First-principles data

| compound | space group | system | theory | remark | result |
|---|---|---|---|---|---|
| quartz-type GeO$_{2}$ | - | Y-H pair ($\mathrm{Y_{Ge}}$–$\mathrm{H_{i}}$) | hybrid DFT (HSE06) | Y_Ge can rearrange into a lower defect | pairing energy for $\mathrm{Y_{Ge}}^{0}$ + $\mathrm{H_{i}}^{+}$ ⇌ ($\mathrm{Y_{Ge}}$–$\mathrm{H_{i}}$)$^{+}$ (energy cost of separating the pair) 1.06 eV; pairing energy for $\mathrm{Y_{Ge}}^{-}$ + $\mathrm{H_{i}}^{+}$ ⇌ ($\mathrm{Y_{Ge}}$–$\mathrm{H_{i}}$)$^{0}$ (energy cost of separating the pair) 1.55 eV |
| BiSc(BO$_{3}$)$_{2}$ | R$\bar{3}$ | native O interstitial ($\mathrm{O_{i}}$), at the chemical potential limit most favorable to the defect | r2SCAN with HSE06 band edges | further charges may be stable | energy of formation for net charge +1 with the electron chemical potential at the VBM 2.45 eV; energy of formation for net charge 0 with the electron chemical potential at the VBM 3.08 eV; energy of formation for net charge -1 with the electron chemical potential at the VBM 4.63 eV; energy of formation for net charge -2 with the electron chemical potential at the VBM 5.74 eV |
| BiNbO$_{4}$ | P$\bar{1}$ | H in an interstitial position ($\mathrm{H_{i}}$), at the chemical potential limit most favorable to the defect | r2SCAN with HSE06 band edges | further charges may be stable | defect formation enthalpy with the Fermi energy at midgap 0.27 eV |
| alpha-Al$_{2}$O$_{3}$ | - | Cl-F pair ($\mathrm{Cl_{O}}$–$\mathrm{F_{O}}$) | hybrid DFT (HSE06) | a lower state of Cl_O–F_O(+3) may be missing | pairing energy for Fermi level at the valence band maximum (energy cost of separating the pair) 0.25 eV |
| C28H20Br2HgN8O2 | P-1 | F on O's site | r2SCAN+rVV10 with HSE06 band edges | further charges may be stable | number of singly occupied orbitals in the +1 charge state 0.00; number of singly occupied orbitals in the 0 charge state 1 |
| CaTe2O5 | P21/c | interstitial O | hybrid DFT (HSE06) | - | (2+/0) CTL above the VBM 0.58 eV; (2+/0) CTL below the CBM 4.14 eV; (0/2-) CTL above the VBM 2.65 eV; (0/2-) CTL below the CBM 2.06 eV |
| LaY$_{3}$O$_{6}$ | Ia$\bar{3}$ | neutral La vacancy ($\mathrm{V_{La}}$), La-rich growth conditions | DFT (r2SCAN) | - | unrelaxed defect formation energy 14.61 eV; total magnetic moment change ΔM 1 μ_B |
| rock-salt HfC | - | neutral C vacancy ($\mathrm{V_{C}}$), C-rich growth conditions | DFT (r2SCAN) | - | unrelaxed defect formation energy 2.13 eV |
| La$_{6}$PtAg$_{5}$ (001) surface | Cmmm | terminated by a half-occupied layer of Ag over 3 La | DFT (r2SCAN) | - | γ$_{surf}$ 0.94 J/m2 |
| α-GaGeTe | - | Ga vacancy ($\mathrm{V_{Ga}}$) | r2SCAN+rVV10 with HSE06 band edges | further charges may be stable | PL band width W(300 K) for hole capture by the -2 state 0.30 eV |
| Ru$_{2}$FeSn (111) surface | Fm$\bar{3}$m | terminated by a half-occupied layer of Ru over Sn | DFT (r2SCAN) | - | work function Φ 4.39 eV |
| Ti$_{2}$Pt$_{2}$GaSb (001) surface | I$\bar{4}$2d | terminated by a half-occupied layer of Pt over Ti$_{2}$GaSb | DFT (r2SCAN) | - | surface relaxation Δz of the outer Pt atoms (relative to the slab center, outward positive) -0.36 angstrom |